| Formula | Space group | Method | Result |
|---|---|---|---|
| LaZn<sub>2</sub>HgSi | Fmm2, #42 | r2SCAN+SOC | density of states within about 0.4 eV of the Fermi level 0.272 states/eV per atom; energy of mixing from LaZn3Si and LaHg3Si in the I4mm structure -29.55 meV/atom |
| MgRhN | P4/mmm | optB86b-vdW | density of states within about 0.4 eV of the Fermi level 0.572 states/eV per atom |
| SrPdPt<sub>3</sub>Ag | R3m, #160 | r2SCAN | density of states within about 0.4 eV of the Fermi level 0.540 states/eV per atom; highest zone-centre vibration of the computed cell 237.1 cm⁻¹; energy of mixing from SrPd4Ag and SrPt4Ag in the F-43m structure -4.373 meV/atom |
| Ti<sub>8</sub>Fe<sub>2</sub>ZnCd | I4/mmm, #139 | r2SCAN | density of states within about 0.4 eV of the Fermi level 0.704 states/eV per atom; highest zone-centre vibration of the computed cell 344.2 cm⁻¹; energy of mixing from Ti4FeZn and Ti4FeCd in the P4/mmm structure 11.32 meV/atom |
| LaScCo<sub>4</sub>Ni<sub>2</sub>C<sub>2</sub> | I4/mmm, #139 | PBEsol | density of states within about 0.4 eV of the Fermi level 0.698 states/eV per atom; shear modulus (Hill average) 32.90 GPa; Young's modulus (Hill average) 93.58 GPa; highest zone-centre vibration of the computed cell 664.5 cm⁻¹; Poisson's ratio (Hill average) 0.422 |
| BaMgPdCd | Cm | r2SCAN+SOC | density of states within about 0.4 eV of the Fermi level 0.541 states/eV per atom |
| Li3Y6Al2In | Immm | HSE06 | density of states within about 0.4 eV of the Fermi level 0.564 states/eV per atom |
| Sc<sub>3</sub>HfTi<sub>2</sub>P<sub>6</sub> | C2/m, #12 | AM05 | density of states within about 0.4 eV of the Fermi level 0.445 states/eV per atom |